DFT results

| Crystal | Space group | System | Theory | Mean atomic volume [Å^3/atom] |
|---|---|---|---|---|
| Ti2PN | Pbam, No. 55 | - | r2SCAN+rVV10 | 12.6 |
| Mn2TiWO6 | P2_1/c, No. 14 | - | r2SCAN+U | 10.8 |
| Au2RuTe3 | P6_3/mmc, No. 194 | - | r2SCAN+rVV10 | 26.6 |
| Hf2SiO6 | P-1, No. 2 | - | r2SCAN meta-GGA | 11.1 |
| BaHg3Sc2Ru2O12 | Pn-3, No. 201 | - | r2SCAN+rVV10 | 12.2 |
| La4Tc3O10(OH)4 | C2, No. 5 | - | r2SCAN+rVV10 | 11.9 |
| HfTiSbTe6 | P312, No. 149 | spin-unpolarized | r2SCAN+rVV10 | 30.6 |
| LiVOF3 | P-1, No. 2 | - | r2SCAN+U+rVV10 | 12.5 |
| Cu3ScO3 | Pnna | - | r2SCAN meta-GGA | 12.0 |
| HoFe2SiC | Cmcm, No. 63 | - | r2SCAN meta-GGA | 13.4 |
| SbBSeS3 | Pbca, No. 61 | - | r2SCAN+rVV10 | 24.4 |
| Al2HfTe5 | C2/m, No. 12 | - | r2SCAN+rVV10 | 32.3 |
| Cu5AlSi | P2_1/m, No. 11 | - | r2SCAN meta-GGA | 11.9 |
| IrV2O5 | Pmn2_1, No. 31 | - | r2SCAN+U | 10.4 |
| K2Ba4Fe4Sn3O17 | R32 | - | HSE06 hybrid DFT | 16.6 |
| Ga5Ge2 | C2/m, No. 12 | - | r2SCAN meta-GGA | 23.3 |
| MgCoMnAlO6 | R-3, No. 148 | - | r2SCAN meta-GGA | 8.9 |
| Ti2TcO6 | C2/m, No. 12 | - | r2SCAN meta-GGA | 11.7 |
| Al3CO2 | R-3m | - | r2SCAN+rVV10 | 10.1 |
| CrRu4Ga2Al | I4_1/amd, No. 141 | - | r2SCAN meta-GGA | 13.4 |
| Cr2NbO6 | P2_1/c, No. 14 | - | r2SCAN+U | 10.4 |
| AuRuO2 | C2/m, No. 12 | - | r2SCAN meta-GGA | 12.4 |
| BeCN2 | Cmc21 | - | r2SCAN+rVV10 | 7.5 |
| Fe4Al9 | P4/mmm | - | r2SCAN meta-GGA | 15.1 |